DFT results

r2SCAN+rVV10 predicts that the band of the Ge-H stretch of GeH bonded to three Ge (2 modes per cell) beside the reacting site before the step B2H6(g) → BH3* + BH3(g) (at two bonded surface atoms (bare Ge and bare Ge)) on otherwise H-covered Ge(110) (1.4 nm² cell) has a ν̃_harm of the band's lowest-wavenumber component of 2021 cm-1 and a position of the band's highest-lying mode in the harmonic approximation of 2048 cm-1.
r2SCAN+rVV10 gives the band of the Si-O stretch of OH bonded to Si (mixed with the motion of the slab's own bonds; 3 modes per cell) at the reacting site after the step Al-O-H* + HfCl4 → Al-O-HfCl3* + HCl (earlier: AlMe3 monomer binds at O-H and loses Me as CH4, then H2O replaces the grafted group's Me with OH, releasing CH4 (twice)) on hydroxylated α-cristobalite SiO2(101) (single silanols, 4.9 OH/nm²) (1.6 nm² cell) (remark: such values missed their lab check in r2SCAN+rVV10; the product may have lower forms) a ν̃_harm of the band's lowest-wavenumber component of 961 cm-1, a position of the band's highest-lying mode in the harmonic approximation of 985 cm-1, a harmonic IR band position for out-of-plane polarization of 975 cm-1 and a harmonic wavenumber for an electric field parallel to the surface of 966 cm-1.
r2SCAN+rVV10 gives the band of the bend of OH bonded to two Hf (the 4th highest in wavenumber of 6 such; 2 modes per cell) on a-HfO2 with 6.7 surface OH sites per nm² (1.2 nm² cell) (remark: such values missed their lab check in r2SCAN+rVV10; one small patch, and a learned potential made the glass) a ν̃_harm of the band's lowest-wavenumber component of 719 cm-1, a position of the band's highest-lying mode in the harmonic approximation of 739 cm-1, a harmonic IR band position for out-of-plane polarization of 723 cm-1 and a harmonic wavenumber for an electric field parallel to the surface of 737 cm-1.
r2SCAN+rVV10 gives the band of the Al-F stretch of F bonded to Al and Mo (the lower in wavenumber of 2 such; 3 modes per cell) at the reacting site after the step MoF6 → MoF5* + F* on clean Al(111) surface (1.1 nm² cell) (remark: such values missed their lab check in r2SCAN+rVV10; the product may have lower forms) a ν̃_harm of the band's lowest-wavenumber component of 495 cm-1 and a position of the band's highest-lying mode in the harmonic approximation of 512 cm-1.
r2SCAN+rVV10 predicts that the band of the antisymmetric deformation of CH3 bonded to Si (mixed with the antisymmetric deformation of CH3 bonded to N; umbrella of CH3 bonded to N; 5 modes per cell) at the reacting site after the step SiMe3* → SiMe2* + Me* (earlier: SiMe3(NMe2) dissociates at its bond to NMe2) on clean Ir(111) surface (1.0 nm² cell) (remark: such values missed their lab check in r2SCAN+rVV10; the product may have lower forms) has a ν̃_harm of the band's lowest-wavenumber component of 1402 cm-1 and a position of the band's highest-lying mode in the harmonic approximation of 1428 cm-1.
r2SCAN+rVV10 predicts that the band of the antisymmetric C-H stretch of CH3 bonded to C (the lower in wavenumber of 2 such; 2 modes per cell) at the reacting site after the step Ru(dmbd)(CO)3 → Ru(dmbd)(CO)2* + CO* (dmbd = 2,3-dimethylbutadiene) on clean W(110) surface (1.1 nm² cell) (remark: such values missed their lab check in r2SCAN+rVV10; the product may have lower forms) has a ν̃_harm of the band's lowest-wavenumber component of 3038 cm-1 and a position of the band's highest-lying mode in the harmonic approximation of 3070 cm-1.
r2SCAN+rVV10 gives the band of the umbrella of CH3 bonded to N (4 modes per cell) at the reacting site before the step N-Hf(NH2)(NMe2)2* + NH3 → N-Hf(NH2)2(NMe2)* + HNMe2 (earlier: Hf(NMe2)4 binds at N-H and loses NMe2 as HNMe2, then NH3 replaces the grafted group's NMe2 with NH2, releasing HNMe2) on (0001) face of beta-Si3N4 carrying 6.0 NH2 sites and 6.0 NH sites per nm² (1.5 nm² cell) (remark: such values missed their lab check in r2SCAN+rVV10) a ν̃_harm of the band's lowest-wavenumber component of 1414 cm-1 and a position of the band's highest-lying mode in the harmonic approximation of 1448 cm-1.
r2SCAN+rVV10 gives the band of the antisymmetric deformation of CH3 bonded to C (6 modes per cell) at the reacting site before the step O-SiH2(NHtBu)* + H2O → O-SiH2(OH)* + tBuNH2 (earlier: SiH2(NHtBu)2 binds at O-H and loses NHtBu as tBuNH2) on amorphous InGaZnO4 with 6.9 OH per nm² (1.2 nm² cell) (remark: such values missed their lab check in r2SCAN+rVV10; one small patch, and a learned potential made the glass) a ν̃_harm of the band's lowest-wavenumber component of 1461 cm-1, a position of the band's highest-lying mode in the harmonic approximation of 1505 cm-1, a harmonic IR band position for out-of-plane polarization of 1499 cm-1 and a harmonic wavenumber for an electric field parallel to the surface of 1485 cm-1.
r2SCAN+rVV10 gives the band of the symmetric Ga-N stretch of NH bonded to three Ga (7 modes per cell) on GaN(10-10), with one OH on each top Ga and one H on each top N (1.0 nm² cell) (remark: less sure, as it couples to atoms that were held) a ν̃_harm of the band's lowest-wavenumber component of 446 cm-1 and a position of the band's highest-lying mode in the harmonic approximation of 496 cm-1.
r2SCAN+rVV10 gives the band of the N-C stretch of CH3 bonded to N (mixed with the C-C stretch of CH3 bonded to C; N-C stretch of CH2 bonded to C and N; 2 modes per cell) at the reacting site after the step N-H* + Hf(NEtMe)4 → N-Hf(NEtMe)3* + HNEtMe on Si(100)-(2×1):H,NH2 (one of each per dimer, NH2 at the same end of every dimer in a row) (1.2 nm² cell) (remark: the product may have lower forms) a ν̃_harm of the band's lowest-wavenumber component of 994 cm-1, a position of the band's highest-lying mode in the harmonic approximation of 1010 cm-1, a harmonic IR band position for out-of-plane polarization of 1002 cm-1 and a harmonic wavenumber for an electric field parallel to the surface of 997 cm-1.
r2SCAN+rVV10 gives the band of the antisymmetric C-H stretch of CH3 bonded to Al and Rh (2 modes per cell) at the reacting site before the step Cl* + AlMe2* → AlMe2Cl (earlier: AlMe2Cl monomer dissociates at its bond to Cl) on clean Rh(111) surface (1.0 nm² cell) (remark: such values missed their lab check in r2SCAN+rVV10) a ν̃_harm of the band's lowest-wavenumber component of 3012 cm-1 and a position of the band's highest-lying mode in the harmonic approximation of 3044 cm-1.
r2SCAN+rVV10 predicts that the band of the antisymmetric Ta-N stretch of NH bonded to three Ta (mixed with the skeletal bend at NH bonded to three Ta; the higher in wavenumber of 2 such; 7 modes per cell) on θ-TaN(0001), with a full layer of NH in the places of the next N (0.9 nm² cell) (remark: such values missed their lab check in r2SCAN+rVV10; an idealized termination) has a ν̃_harm of the band's lowest-wavenumber component of 502 cm-1 and a position of the band's highest-lying mode in the harmonic approximation of 509 cm-1.
r2SCAN+rVV10 predicts that the band of the antisymmetric deformation of CH3 bonded to N (mixed with the umbrella of CH3 bonded to N; the higher in wavenumber of 2 such; 2 modes per cell) at the reacting site before the step SiMe3* → SiMe2* + Me* (earlier: SiMe3(NMe2) dissociates at its bond to NMe2) on bare Ru(0001) (1.0 nm² cell) (remark: such values missed their lab check in r2SCAN+rVV10) has a ν̃_harm of the band's lowest-wavenumber component of 1471 cm-1 and a position of the band's highest-lying mode in the harmonic approximation of 1490 cm-1.
r2SCAN+rVV10 gives the band of the N-C stretch of CH3 bonded to N (mixed with the C-C stretch of CH3 bonded to C; the 3rd highest in wavenumber of 3 such; 2 modes per cell) at the reacting site after the step N-H* + Hf(NEtMe)4 → N-Hf(NEtMe)3* + HNEtMe on AlN(10-10) surface with each top-layer Al capped by one NH2 and each top-layer N by one H (0.9 nm² cell) (remark: noisy force constants; the product may have lower forms) a ν̃_harm of the band's lowest-wavenumber component of 986 cm-1 and a position of the band's highest-lying mode in the harmonic approximation of 1002 cm-1.
r2SCAN+rVV10 gives the band of the rock of SH2 bonded to Zn (mixed with the wag of SH2 bonded to Zn; the lower in wavenumber of 2 such; 2 modes per cell) at the reacting site before the step S-H* + HfCl4 → S-HfCl3* + HCl on one-third dissociated H2S monolayer on zinc-blende ZnS(110) (one molecule per surface Zn, fragments SH and H) (1.2 nm² cell) a ν̃_harm of the band's lowest-wavenumber component of 586 cm-1 and a position of the band's highest-lying mode in the harmonic approximation of 596 cm-1.
r2SCAN+rVV10 gives the band of the bend of OH bonded to Ti (mixed with the torsion of OH bonded to Ti; the 3rd highest in wavenumber of 4 such; 2 modes per cell) on anatase TiO2(001) with a terminal OH density of 4.7 nm⁻² (1.3 nm² cell) (remark: such values missed their lab check in r2SCAN+rVV10; the real surface's full reconstruction is left out) a ν̃_harm of the band's lowest-wavenumber component of 750 cm-1 and a position of the band's highest-lying mode in the harmonic approximation of 759 cm-1.
r2SCAN+rVV10 predicts that the band of the Ga-O stretch of OH bonded to Ga (6 modes per cell) on GaAs(110) surface with each top-layer Ga capped by one OH and each top-layer As by one H (1.4 nm² cell) has a ν̃_harm of the band's lowest-wavenumber component of 618 cm-1 and a position of the band's highest-lying mode in the harmonic approximation of 632 cm-1.
r2SCAN+rVV10 gives the band of the O-H stretch of OH bonded to three La (3 modes per cell) at the reacting site after the step O-H* + MoO2Cl2 → O-MoO2Cl* + HCl on hydroxyl-terminated hexagonal La2O3(0001) with a surface OH density of 10.0 nm⁻² (1.2 nm² cell) (remark: such values missed their lab check in r2SCAN+rVV10; one of several forms of this termination; the product may have lower forms) a ν̃_harm of the band's lowest-wavenumber component of 3777 cm-1, a position of the band's highest-lying mode in the harmonic approximation of 3798 cm-1, a harmonic IR band position for out-of-plane polarization of 3787 cm-1 and a harmonic wavenumber for an electric field parallel to the surface of 3779 cm-1.